Calculated properties

spinel cadmium thioaluminate was studied in r2SCAN meta-GGA, where its formation energy equals -1.14 eV per atom. Sr$_8$Zr$_7$MoO$_{24}$ (P-1) was studied in r²SCAN0, where its formation energy equals -3.51 eV per atom. Ba$_4$InI$_3$ (Pm-3m) was studied in r²SCAN+rVV10, where its formation energy equals -1.35 eV per atom. Within r2SCAN meta-GGA, AuCu3-type ScPd$_3$ (spin-restricted) is found to have a formation energy of -0.87 eV per atom. Pt$_4$Cu$_3$Sn (I4/mmm) was studied in r2SCAN meta-GGA, where its formation energy equals -0.28 eV per atom. Within r2SCAN meta-GGA, BaBi$_4$O$_9$ (Cmc2$_1$) is found to have a formation energy of -1.38 eV per atom. Within r2SCAN meta-GGA, Hf$_5$Si$_4$C (P4$_1$2$_1$2) (spin-restricted) is found to have a formation energy of -0.60 eV per atom. Sc2RhGa (Fm-3m) was studied in r2SCAN meta-GGA, where its formation energy equals -0.82 eV per atom. Mg5Pd6Bi (Cmmm) was studied in r2SCAN meta-GGA, where its formation energy equals -0.62 eV per atom. Within r²SCAN+rVV10, La$_7$CuBr$_{12}$ (R-3) is found to have a formation energy of -1.84 eV per atom. Within r2SCAN meta-GGA, garnet-type La$_3$Lu$_2$Ga$_3$O$_{12}$ is found to have a formation energy of -3.21 eV per atom. Within r2SCAN meta-GGA, Gd$_2$PdAl$_3$ (P6$_3$/mmc) is found to have a formation energy of -0.71 eV per atom. Within r²SCANh, LaAgO$_2$ (R-3m) is found to have a formation energy of -2.39 eV per atom. lanthanum hexaboride (Pm-3m) was studied in r²SCAN+rVV10, where its formation energy equals -0.63 eV per atom. Experimentally, it has a formation enthalpy of -400.4 kJ/mol (298 K, solution calorimetry in Pt). Within r2SCAN meta-GGA, Ta3Nb2Ru (C2/m) is found to have a formation energy of -0.19 eV per atom. Within r²SCAN+rVV10, scandium(III) telluride (R-3m) is found to have a formation energy of -1.38 eV per atom.